According to rev-vdW-DF2, ordered W<sub>0.5</sub>Mo<sub>0.5</sub>STe (No. 187) (+1% biaxial strain in the (10-10) plane, other dimensions held) has a mean distance to the nearest neighbour of 2.583 Å, a shortest distance from W to its first shell of neighbours of 2.714 Å and a longest distance from W to its first shell of neighbours of 2.719 Å. At the DFT-PBE level, NdAuAl<sub>4</sub>Ge<sub>2</sub> (neodymium gold aluminum germanide) (No. 166) (+2% biaxial strain in the (10-10) plane, other dimensions held) shows a mean distance to the nearest neighbour of 2.673 Å, a shortest distance from Nd to its first shell of neighbours of 3.113 Å and a longest distance from Nd to its first shell of neighbours of 3.140 Å. At the DFT-PBEsol level, Sr<sub>2</sub>GaBiO<sub>6</sub> (strontium gallium bismuth oxide) (No. 225) (on the lattice of Sr2GaTaO6) shows a mean distance to the nearest neighbour of 2.100 Å and a mean distance from the Bi site to its 6 nearest neighbours of 2.031 Å. At the DFT-PBEsol level, InGaO<sub>3</sub> (indium gallium oxide) (No. 155) (on the lattice of InAlO3) shows a mean distance to the nearest neighbour of 1.989 Å and a mean distance from the Ga site to its 6 nearest neighbours of 1.986 Å. According to DFT-PBE, NiAs-type MoN (-4.5% uniaxial strain along [1-100], other dimensions held) has a mean distance to the nearest neighbour of 2.145 Å, a shortest distance from Mo to its first shell of neighbours of 2.145 Å and a longest distance from Mo to its first shell of neighbours of 2.154 Å. At the rev-vdW-DF2 level, WPbS<sub>3</sub>Se (No. 156) (on the lattice of SnWS3Se) shows a mean distance to the nearest neighbour of 2.567 Å and a mean distance from the Pb site to its 6 nearest neighbours of 2.632 Å. At the DFT-PBEsol level, a 2D sheet of SnTaS<sub>3</sub>Se (+4% biaxial strain in its plane) shows a mean distance to the nearest neighbour of 2.493 Å, a height between the outermost atoms of 2.878 Å, a shortest distance from Ta to its first shell of neighbours of 2.347 Å and a longest distance from Ta to its first shell of neighbours of 2.686 Å. At the DFT-PBEsol level, a 2D sheet of MoTaS<sub>2</sub>Se<sub>2</sub> (+2% biaxial strain in its plane) shows a mean distance to the nearest neighbour of 2.463 Å, a height between the outermost atoms of 3.252 Å, a shortest distance from Ta to its first shell of neighbours of 2.450 Å and a longest distance from Ta to its first shell of neighbours of 2.602 Å. According to DFT-PBEsol, ordered PbCdS<sub>1.75</sub>Se<sub>0.25</sub> (No. 8) (+2.4% uniaxial strain along [001], other dimensions held) has a mean distance to the nearest neighbour of 2.623 Å, a shortest distance from Pb to its first shell of neighbours of 2.780 Å and a longest distance from Pb to its first shell of neighbours of 3.371 Å. At the DFT-PBE level, ordered Ta<sub>0.5</sub>Nb<sub>0.5</sub>Co<sub>3</sub> (No. 123) (+2.4% biaxial strain in the (100) plane, other dimensions held) shows a mean distance to the nearest neighbour of 2.598 Å, a shortest distance from Ta to its first shell of neighbours of 2.599 Å and a longest distance from Ta to its first shell of neighbours of 2.629 Å. At the DFT-PBEsol level, K (No. 229) (remark: doubtful) shows a mean distance to the nearest neighbour of 4.512 Å, a lattice constant a of 5.209 Å and a mean distance from the K site to its 8 nearest neighbours of 4.512 Å. When it is measured, a = 5.23 Å. According to DFT (LDA), Na2H2OSe (Pm) (on the lattice of Na2H2OS) has a mean distance to the nearest neighbour of 1.577 Å and a mean distance from the Se site to its first shell of neighbours of 1.504 Å. According to DFT-PBE, a 2D sheet of Sb2SSeTe (+3% in-plane biaxial strain) has a mean distance to the nearest neighbour of 2.906 Å, a height between the outermost atoms of 6.673 Å, a shortest distance from Te to its first shell of neighbours of 3.009 Å and a longest distance from Te to its first shell of neighbours of 3.009 Å. At the DFT-PBE level, a sheet of GeSe (-3% biaxial strain in its plane) shows a mean distance to the nearest neighbour of 2.548 Å, a height between the outermost atoms of 2.693 Å, a shortest distance from Se to its first shell of neighbours of 2.548 Å and a longest distance from Se to its first shell of neighbours of 2.647 Å. At the DFT-PBE level, intermetallic Ni<sub>3</sub>CuBi<sub>2</sub> (No. 187) (on the lattice of Ni3CuIn2) shows a mean distance to the nearest neighbour of 2.555 Å and a mean distance from the Bi site to its 11 nearest neighbours of 2.713 Å. At the PBE+D3(BJ) level, SbGaSe2Te (Pm) (+4.5% uniaxial strain along [100], other dimensions held) shows a mean distance to the nearest neighbour of 2.641 Å, a shortest distance from Ga to its first shell of neighbours of 2.457 Å and a longest distance from Ga to its first shell of neighbours of 3.668 Å. According to DFT-PBEsol, a 2D sheet of VSe<sub>2</sub> (vanadium selenide) (-1% uniaxial strain along a shortest lattice vector) (remark: not the ground state) has a mean distance to the nearest neighbour of 2.458 Å, a height between the outermost atoms of 3.179 Å, a shortest distance from V to its first shell of neighbours of 2.458 Å, a longest distance from V to its first shell of neighbours of 2.464 Å and a transverse strain in the plane of 0.158 %. At the PBE+D3(BJ) level, WSSe (No. 6) (-3.6% biaxial strain in the (001) plane, other dimensions held) shows a mean distance to the nearest neighbour of 2.428 Å, a shortest distance from S to its first shell of neighbours of 2.382 Å and a longest distance from S to its first shell of neighbours of 2.394 Å. According to DFT-PBE, VIr<sub>2</sub>NiSi<sub>4</sub> (vanadium iridium nickel silicide) (No. 6) (on the lattice of TiIr2NiSi4) has a mean distance to the nearest neighbour of 2.362 Å and a mean distance from the V site to its 15 nearest neighbours of 2.920 Å. According to DFT-PBE, Zn<sub>3</sub>PbSe<sub>2</sub>Te<sub>2</sub> (No. 160) (on the lattice of PbCd3Se2Te2) has a mean distance to the nearest neighbour of 2.662 Å and a mean distance from the Zn site to its 6 nearest neighbours of 3.080 Å. At the DFT-PBEsol level, ordered Hf<sub>0.5</sub>Zr<sub>0.5</sub>Si<sub>2</sub> (No. 13) (on the lattice of HfTiSi4) shows a mean distance to the nearest neighbour of 2.566 Å and a mean distance from the Zr site to its 10 nearest neighbours of 2.731 Å. According to DFT-PBEsol, Ta<sub>3</sub>Ti<sub>2</sub>V<sub>2</sub>C<sub>7</sub> (tantalum titanium vanadium carbide) (No. 166) (+1.5% biaxial strain in the (11-20) plane, other dimensions held) has a mean distance to the nearest neighbour of 2.162 Å, a shortest distance from C to its first shell of neighbours of 2.118 Å and a longest distance from C to its first shell of neighbours of 2.221 Å. According to DFT-PBE, Na2CoRuO4 (C2/m) (+2.4% biaxial strain in the (100) plane, other dimensions held) has a mean distance to the nearest neighbour of 2.151 Å, a shortest distance from Co to its first shell of neighbours of 2.118 Å and a longest distance from Co to its first shell of neighbours of 2.184 Å. At the DFT-PBEsol level, ordered Sc<sub>0.5</sub>Al<sub>0.5</sub>N (No. 156) (on the lattice of GaAlN2) shows a mean distance to the nearest neighbour of 1.871 Å and a mean distance from the Sc site to its 4 nearest neighbours of 1.978 Å.